r2SCAN run on HfAl4C4 (P63mc) finished: volume = 11.7 Å³ per atom
r2SCAN, with HSE06's ε∞ run on Gd2MgZrO6 (P2_1/c) finished: static dielectric constant = 23.3
BEEF-vdW run on Ir2BeSi (Fm-3m), hydrogen interstitial defect finished: binding energy of one added H atom = -2.02 eV, volume that one added H atom takes up = 5.1 Å³, change of the cell's net moment with one H atom added = 0.00 μB
r2SCAN run on MgWN2 (P6_3/mmc) finished: volume = 9.9 Å³ per atom
HSE06 run on Li4AgGaAs2Se (Cccm) finished: formation energy = -0.76 eV per atom
r2SCAN run on Ca3Ho3MnBi2 (P-62m) (remark: 4f moments left out) finished: largest atomic moment = 4.16 μB, magnetisation = 0.06 T, size of the spin polarisation at Fermi level = 76 %, lead of parallel spins over the best other order = 79 meV per magnetic atom
r2SCAN run on YFe3Si2 (P6/mmm), (11-22) surface finished: surface energy = 2.19 J/m²
r2SCAN run on FeBe (P4/mmm) finished: largest atomic moment = 2.38 μB, size of the spin polarisation at Fermi level = 48 %, lead of parallel spins over the best other order = 58 meV per magnetic atom
r2SCAN run on Ba2AgBiO6 (Fm-3m), neutral O vacancy, O-rich finished: formation energy = 0.50 eV
r2SCAN run on ScRhTe (P63mc) finished: density = 7.60 g/cm³, energy above competing phases = 174 meV/atom, cohesive energy = 4.94 eV/atom
r2SCAN run on Na3Ge3TaSi2O14 (P321) finished: formation energy = -2.38 eV per atom
r2SCAN run on Mg3V9O16 (P-4m2) finished: shear modulus = 63 GPa, Young's modulus = 171 GPa
HSE06 run on InAlSe2 (C2/c) finished: theoretical least direct gap = 1.72 eV
r2SCAN run on La2RuOs3 (R-3m) finished: volume = 19.2 Å³ per atom
r2SCAN+rVV10 run on KNa3Ga4Te8 (P422) finished: shear modulus = 14 GPa, Young's modulus = 35 GPa
r2SCAN run on MoO3 (P-62m) finished: density = 3.89 g/cm³, energy above competing phases = 25 meV/atom, cohesive energy = 5.58 eV/atom [experiment: MoO3 (Pnma): density 4.7 g/cm³ (298 K); MoO3 (rhombic, Pnma): cohesive energy 5.5367 eV per atom (0 K)]
r2SCAN run on BaTiP2 (R-3m) finished: net magnetic moment = 0.00 μB per atom
r2SCAN run on PaV2Si2C (I4/mmm), (110)-oriented surface finished: surface energy = 1.91 J/m²
r2SCAN run on SrLa2IrO6 (P2_1/c) finished: largest atomic moment = 0.49 μB, magnetisation = 0.00 T, lead of parallel spins over the best other order = -1 meV per magnetic atom
r2SCAN run on Zn7Ge(SH)8Cl8 (P1) finished: bulk modulus = 11 GPa
r2SCAN run on niobium monoxide (Pm-3m) finished: elongation of the equilibrium shape = 1, flatness of the equilibrium shape = 1, share of the equilibrium shape on its main form of face = 65 %, mean surface energy of the equilibrium shape = 1.81 J/m², formation energy of a 5 nm particle = -2.029 eV per atom, sphericity of the equilibrium shape = 0.90
r2SCAN run on ScMn5Ga7 (Imm2) (remark: the magnetic order is undecided) finished: largest atomic moment = 3.52 μB, magnetisation = 0.00 T, size of the spin polarisation at Fermi level = 0.00 %, lead of parallel spins over the best other order = -55 meV per magnetic atom
r2SCAN run on Nb5Ni6Sn6 (Cm) finished: net magnetic moment = 0.00 μB per atom
a learned potential (on structures that it relaxed and DFT didn't) run on zinc oxide (F-43m), ion: O, by: vacancy, directions: 3 finished: migration barrier for O by vacancies in all three directions, by a learned potential = 1.43 eV
r2SCAN+U run on Li2GaTi2IrO8 (P2_12_12_1) finished: bulk modulus = 140 GPa
HSE06 run on NaBC (P6_3/mmc) finished: theoretical band gap = 1.82 eV
DD-RSH-CAM with spin-orbit coupling run on RbCdBrCl2 (P4/mbm) finished: theoretical band gap = 4.85 eV
r2SCAN run on HfZr2O6 (P4_2/nmc) finished: formation energy = -3.73 eV per atom
HSE06 run on BaSr2Mg2Cu2As2P2 (P-31m) finished: volume = 23.5 Å³ per atom
r2SCAN run on ThPdSn (F-43m) finished: density = 9.75 g/cm³, energy above competing phases = -116 meV/atom, cohesive energy = 5.39 eV/atom
r2SCAN run on Y2NS (R-3m) finished: shear modulus = 84 GPa, Young's modulus = 207 GPa
r2SCAN run on TiW8 (I4/mmm) finished: density = 17.67 g/cm³, energy above competing phases = 0 meV/atom, cohesive energy = 7.66 eV/atom, states at Fermi level = 0.31 per eV per atom